Calculated properties

[ωB97M-V] gas-phase reaction Zr(OMe)3(OiPr) → ZrH(OMe)3 + Me2CO (remark: not checked against measurements; the saddle lies below the separated products): one-step enthalpy of the transition state relative to the reactants at 298 K = 178.3 kJ/mol, Gibbs free energy of activation at 298 K and 1 bar (one step) = 184 kJ/mol, Gibbs free energy of activation at 500 K and 1 bar (one step) = 185 kJ/mol, Gibbs free energy of activation at 700 K and 1 bar (one step) = 186 kJ/mol, entropy of activation at 298 K and 1 bar (one step) = -19 J/(mol K)
[PW6B95-D3(BJ)//ωB97X-D3(BJ)] gas-phase reaction HfCpCl3 + Si(NH2)(OSiH3)3 → Hf(NH2)Cl3 + Si(OSiH3)3(cyclo[CHCHCHCHCH]), second reactant: a molecular model of an amino group on oxide; surface modeled: silicon oxynitride (remark: not checked against measurements; the saddle lies below the separated products; another of the model's groups binds in the highest saddle, which may lie too low): activation enthalpy ΔH‡ at 298 K for the singlet pathway from isolated reactants = 90.3 kJ/mol
[CCSD(T)//PBE0-D3(BJ)] gas-phase reaction SbH2(NHMe) → SbH3 + HN=CH2 (remark: not checked against measurements): one-step enthalpy of the transition state relative to the reactants at 298 K = 303.1 kJ/mol
[r2SCAN-D4//PBE0-D3(BJ)] gas-phase reaction Sn(tBu)(NMe2)3 → SnH(NMe2)3 + Me2C=CH2 (remark: not checked against measurements): one-step enthalpy of the transition state relative to the reactants at 298 K = 279.3 kJ/mol
[PBE0-D3(BJ)] the gas-phase reaction BH2N(C(CH3)(NCH(CH3)2))(CH(CH3)2) → CH3CH(CH3)NC(CH3)NC(CH3)CH3 + BH3 (remark: the same calculation in ωB97M-V missed its lab check on main-group barriers; the saddle lies below the separated products): Eyring activation enthalpy at 298 K (single step) = 119.9 kJ/mol, activation entropy at 298 K and 1 bar (one step) = -36 J/(mol K)
[ωB97M-V//ωB97X-D3(BJ)] the gas-phase protolysis Pt(MeCp)(CH3)3 + HCOOH → Pt(HCOO)(CH3)3 + MeCpH, MeCpH: 1-methylcyclopentadiene (remark: this method missed its lab check on activation energies): activation enthalpy ΔH‡ at 298 K for the singlet pathway from isolated reactants = 73.8 kJ/mol
[rev-vdW-DF2//PBE0-D3(BJ)] gas-phase reaction Al(CH3CH(CH2)CH3)2I → Al(CH3CH(CH2)CH3)(CH3)I + CH3CHCH2 (remark: the same calculation in ωB97M-V missed its lab check on main-group barriers): Eyring activation enthalpy at 298 K (single step) = 129.6 kJ/mol
[r2SCAN-D4//ωB97X-D3(BJ)] the gas-phase protolysis Rh(CH2CHCHCH2)Cp + HCOOH → Rh(CH2CHCHCH2)(HCOO) + CpH (remark: the same calculation in ωB97M-V missed its lab check on activation energies; the saddle lies below the separated products): activation enthalpy ΔH‡ at 298 K for the singlet pathway from isolated reactants = 83.6 kJ/mol